Calculated properties

compound	space group	case	theory	remark	result
monoclinic HfO2	P21/c	Si–Ta complex (Si_Hf–Ta_Hf), charge 0, C1 symmetry, local vibrational mode: the highest of 2, mainly a stretch of O-Si	r²SCAN	its lab check passed, but had no case like this	isotopic shift Δν in the harmonic approximation (³⁰Si relative to ²⁸Si at the Si atom of the defect) -4.2 1/cm; Δω_harm (¹⁶O → ¹⁸O at an O site 1.67 Å from the defect Si) -32.8 1/cm
3C-SiC:V (F-43m, [V] = 1.5×10²¹ cm⁻³, 3.12% of C sites)	-	periodically repeated neutral impurity with 3m point symmetry, at the pure host's r2SCAN lattice constants, SOC not included	LAK on r2SCAN geometries	not checked against measurements; the valence band edge is ill-defined	theoretical centroid of the lowest majority-spin V-d-derived gap state relative to E_VBM 0.45 eV; theoretical bottom of the lowest majority-spin V d level in the gap (above the valence band edge) 0.27 eV; theoretical top of the lowest V d in-gap level, majority spin, above the VBM 0.59 eV; occupancy of the lowest-lying majority-spin V d gap state 100 %; share on V of the lowest majority-spin V d level in the gap 46 %
interstitial H in amorphous In-Ga-Mg-O with an In:Ga:Mg atomic ratio of 1:1:1	-	sample-averaged, E_F = CBM, ½H2 reference	HISS	a learned potential made the glass; not checked against measurements	E_form (q = +1, most stable site) -0.50 eV; lowest formation energy over sites at charge -1, considering only hydride configurations at -1 0.05 eV
ordered Hf0.5Zr0.5O2	Pc	Al–N complex (Al_Hf–N_O), polar orthorhombic phase, Hf and Zr in alternate (001) planes, charge +3, spin 1/2, on the O site with 2 Hf and 1 Zr at a mean 2.11 Å, about C1 symmetry, nucleus: Zr with 7 O at 2.09 to 2.28 Å, 3.19 Å from the atom with the most spin	DD-PBE0 on HSE06 geometries	the isotropic part lacks core polarization	b(⁹¹Zr) (axial hf coupling, A∥ = a + 2b) -1.61 MHz
SiH3Cl on Si-terminated IrSi(011) (cell axes b < a < c) pre-covered with 8.9 Cl/nm²	-	supercell area of 1.57 nm²	rev-vdW-DF2	this method missed its lab check on clean surfaces; an adsorbed state may be short-lived	change in adsorption energy relative to the clean surface (positive = weaker binding) 0.13 eV
InAs	F-43m	pure shear stress on the (001) plane in the [100] direction	RPBE	-	τ_true at shear strain γ = 1.4% 0.45 GPa; τ_true at shear strain γ = 3.5% 1.12 GPa; τ_true at shear strain γ = 7% 2.23 GPa; τ_true at shear strain γ = 10.5% 3.31 GPa; τ_true at shear strain γ = 14% 4.33 GPa; τ_true at shear strain γ = 17.5% 5.24 GPa
β-ZrF4 (-111) facet	-	reaction Zr(NMe2)2* + F* + HNMe2(g) → Zr(NMe2)3* + HF(g) at a top Zr atom (originally bonded to 6 F), 1.80 nm² supercell	HSE06-D3(BJ)//r2SCAN+rVV10	not checked against measurements; a state may be metastable	energy of reaction for ligand uptake 1.22 eV
gaseous Al(SiMe3)Cl2	-	name: dichloro(trimethylsilyl)aluminium	binary-encounter-Bethe (BEB) theory on G0W0 levels//ωB97X-D3(BJ)	not checked against measurements	total cross section for ionization by electron impact at 70 eV 22.8 Å²; total cross section for ionization by electron impact at 100 eV 21.6 Å²; total cross section for ionization by electron impact at 200 eV 16.5 Å²; total cross section for ionization by electron impact at 500 eV 9.33 Å²; total cross section for ionization by electron impact at 1000 eV 5.57 Å²
CH3N(CH3)CH2CHN(CH3)CH3 on Co/Si-terminated CoSi2(110)	-	-	rev-vdW-DF2	this method missed its lab check	E_form (ref. CH4(g), NH3(g), H2(g)) 4.18 eV
amorphous Ga2O3	-	O atom (neighbours Ga at 1.79 Å (which has 4 O), Ga at 1.88 Å (5 O), Ga at 1.99 Å (5 O); 1.44 Å from the defect) at an O vacancy (charge +2; the missing O was bonded to 3 Ga; nearest metals Ga at 1.6 Å, Ga at 2.1 Å, Ga at 2.2 Å, Ga at 3.1 Å and Ga at 3.3 Å)	LAK with a full core hole on r2SCAN geometries	such values missed their lab check; a learned potential made the glass; includes a lasting rearrangement of the glass	O K-edge absorption onset shift relative to the same atom without the defect 0.75 eV; E_centroid(with defect) − E_centroid(without defect) for the same atom's O K-edge absorption -0.31 eV
amorphous In-Zn-O with In:Zn = 1:2	-	Zn atom (bonded to 4 O; 2.69 Å from the defect) at an O vacancy with two H 4.3 Å away (charge 0; as two H on metals; the missing O was bonded to 4 In; the metals nearest to the vacant site are In at 2.2 Å, In at 2.7 Å, In at 2.7 Å, In at 2.9 Å and Zn at 3.0 Å)	r²SCAN	not checked against measurements; a learned potential made the glass; includes a lasting rearrangement of the glass; with the core hole its sign may differ	initial-state ΔBE(Zn 1s) vs. the Zn mean in the defect-free film 0.33 eV; Zn 1s binding energy shift in the initial-state approximation, relative to the same atom without the defect -0.15 eV
amorphous In-Ga-O with In:Ga = 2:1	-	O atom (bonded to 4 In; 3.28 Å from the defect) at an O vacancy (charge +2; the missing O was bonded to 2 In and 1 Ga; nearest metals Ga at 2.0 Å, In at 2.2 Å, In at 2.6 Å, In at 3.0 Å and Ga at 3.4 Å)	r²SCAN	such values missed their lab check; a learned potential made the glass	NQCC C_Q for ¹⁷O 2.13 MHz; asymmetry parameter of the nuclear quadrupole interaction 0.29
TaN	P-6m2	Cl trapped at a vacancy of Ta	RPBE on rescaled r2SCAN geometries	not checked against measurements; the small cell strains the interstitial, raising its energy	log10 of the vacancy-to-host-atom ratio at which half of the chlorine is trapped at 100 °C -73.6; log10 of the vacancy-to-host-atom ratio at which half of the chlorine is trapped at 400 °C -41.0; log10 of the vacancy-to-host-atom ratio at which half of the chlorine is trapped at 800 °C -25.8
the reaction CH3CH(CH3)OH* → CH3CH(CH3)O* + H* on Rh(111) precovered with 3.0 CH2CHCH2 per nm²	-	1.01 nm² cell	harmonic transition-state theory on optB88-vdW//rev-vdW-DF2	the same calculation in rev-vdW-DF2 missed its lab check on clean surfaces' barriers; may be too fast, as any rise to the separated fragments isn't counted	log10 of the rate constant of the forward reaction in s⁻¹ at 200 °C 5.3; log10 of the rate constant of the forward reaction in s⁻¹ at 300 °C 6.4; log10 of the rate constant of the forward reaction in s⁻¹ at 400 °C 7.2
an extra Mg atom in amorphous Na2Si2O5	-	charge +2, mean over cells	DD-PBE0 on r2SCAN geometries	not checked against measurements; a learned potential made the glass; a lower path may be missing	barrier to diffuse 10 Å from its lowest-energy site 2.95 eV
bixbyite In2O3	-	Mg–Mg complex (Mg_In–Mg_In), ground-state configuration in each charge state	DD-r2SCAN	not checked against measurements	V_rel (q = 0) -7.3 Å³; lower bound over defect orientations of the formation energy change per unit tensile biaxial strain in the (001) plane, defect charge 0 41 meV/%; upper bound over defect orientations of the formation energy change per unit tensile biaxial strain in the (001) plane, defect charge 0 169 meV/%; dE_f/dε for uniaxial stress ∥ [110] (ε > 0 in tension, q = 0, min. over orientations) 7 meV/%; strain derivative of the defect formation energy for uniaxial stress along [110] (tensile strain positive), charge state 0, maximum over defect orientations 91 meV/%
amorphous In-Ga-Zn oxide (In:Ga:Zn = 5:1:3)	-	H atom (of a hydroxyl; nearest O at 0.998 and 1.68 Å; its O has In at 2.18 Å (which has 5 O), In at 2.20 Å (6 O), Zn at 2.38 Å (5 O)) at interstitial H (charge +1; as a hydroxyl; nearest metals Zn at 2.4 Å, Ga at 2.4 Å, In at 2.4 Å, In at 2.5 Å and Zn at 2.6 Å)	LAK on r2SCAN geometries	such values missed their lab check, which had only other elements; a learned potential made the glass	²H C_Q 0.189 MHz; asymmetry parameter of the nuclear quadrupole interaction 0.07
Ga at the Σ5 symmetric tilt grain boundary with [001] tilt axis and (210) GB plane in bcc Mo	-	solute coverage of one atom per 0.89 nm²	r²SCAN	not checked against measurements	free surface segregation energy E_seg (bulk Mo substitutional reference, most stable site on either fracture surface, exothermic negative) -1.85 eV
β-Si3N4	P63/m	Os on Si's site, charge +2, spin 1, about Cs symmetry, nucleus: Os with 4 N at 1.81 to 1.89 Å, part of the defect and with the most spin	DD-PBE0 on HSE06 geometries	transition-metal guests' couplings missed their lab check; the ground state is unsure; the orbital term is left out, and may be large; the isotropic part lacks core polarization	¹⁸⁹Os hyperfine anisotropy (A_∥ − A_iso)/2 -21.8 MHz
elementary step Si3H8* → SiH3SiHSiH3* + H* on the Si termination of TaSi2(10-12) at 7.9 nm⁻² Br precoverage	-	supercell area of 1.53 nm²	harmonic transition-state theory on rev-vdW-DF2	this method missed its lab check on clean surfaces' barriers; the surface itself rearranges; an adsorbed state may be short-lived; the layer has a lower arrangement that the search missed; the layer rearranges into a higher form than its reference, and a lower one may exist; may include a further rebuilding of the surface; only an estimate, as no saddle converged	log10 of the reverse rate constant in s⁻¹ at 300 °C, per site at unit coverages 2.8
amorphous Ga-Zn-O with Ga:Zn = 1:1	-	O atom (neighbours Ga at 1.81 Å (which has 4 O), Ga at 1.82 Å (4 O), Zn at 2.10 Å (4 O); 2.58 Å from the defect) at interstitial H (charge -1; as H on metal; nearest metals Zn at 1.7 Å, Zn at 1.7 Å, Ga at 3.1 Å, Ga at 3.2 Å and Ga at 3.4 Å)	r²SCAN	not checked against measurements; a learned potential made the glass; usually not the lowest form at this charge; without the cell's charged background, about 0.2 eV higher per unit of positive charge; with the core hole its sign may differ	initial-state ΔBE(O 1s) vs. the O mean in the defect-free film -0.39 eV; O 1s binding energy shift in the initial-state approximation, relative to the same atom without the defect -0.57 eV
amorphous InGaZnO4	-	Ga atom (bonded to 4 O; 3.81 Å from the defect) at an O vacancy with one H 3.5 Å away (charge -1; as H on metal; the missing O was bonded to 3 In and 1 Ga; the metals nearest to the vacant site are In at 1.6 Å, In at 1.8 Å, In at 2.2 Å, Zn at 3.5 Å and Ga at 3.6 Å)	r²SCAN	such values missed their lab check; a learned potential made the glass; metals trap two of the electrons, and in HSE06 such forms are almost never as stable as charge +1; the sign means little, as η is near 1	nuclear quadrupole coupling constant C_Q of ⁷¹Ga -14.9 MHz; asymmetry parameter of the nuclear quadrupole interaction 0.90
amorphous Ga-Zn-O with Ga:Zn = 1:5	-	Zn atom (bonded to 4 O at 1.85 to 2.37 Å), melt-quench model no. 6, without defects	HSE06 on r2SCAN geometries	such values missed their lab check; a learned potential made the glass	⁶⁷Zn NMR quadrupolar coupling parameter C_Q -42.5 MHz
the gas-phase dissociation MgCp(OtBu) → Mg(OtBu) + Cp	-	-	ωB97M-V//ωB97X-D3(BJ)	not checked against measurements	bond dissociation energy (BDE) at 0 K 3.59 eV